At the RPBE//rev-vdW-DF2 level, Al(CH3)ClI adsorbed on Al-terminated θ-CuAl2(001) (remark: the same calculation in rev-vdW-DF2 missed its lab check on binding energies) shows a harmonic free energy of adsorption at 10 Pa (200 °C) of 0.32 eV, a harmonic free energy of adsorption at 10 Pa (300 °C) of 0.59 eV and a harmonic free energy of adsorption at 10 Pa (400 °C) of 0.86 eV.

According to scalar-relativistic MP2, a neutral V atom interacting with a neutral Te atom in vacuum (lowest electronic state found, head-on collision, by centre-of-mass energy) (remark: not checked against measurements) has a distance of closest approach (at 1 eV) of 1.876 Å, a distance of closest approach (at 3 eV) of 1.798 Å, a distance of closest approach (at 10 eV) of 1.633 Å, a distance of closest approach (at 30 eV) of 1.410 Å, a distance of closest approach (at 100 eV) of 1.129 Å and a distance of closest approach (at 300 eV) of 0.863 Å.